When a Ta atom (bonded to 5 O at 1.83 to 2.18 Å; 3.3 Å into the amorphous Ta2O5 from the electrode's outer plane) in a stack of metal-insulator-metal stack (amorphous Ta$_2$O$_5$, TiN(001) electrodes, O excess of 5.2 atoms/nm²) is calculated with LAK ΔSCF on r2SCAN geometries (remark: atoms' shifts narrowly missed their lab check; one small model of the interface; a final state screened by an electron from the metal, up to 1 eV under the poorly screened one; the shift's zero is unsure by a few tenths of an eV), the Ta 4f core-level shift with respect to the mean binding energy in a-Ta$_2$O$_5$ 3–5.5 Å from the metal is -0.18 eV.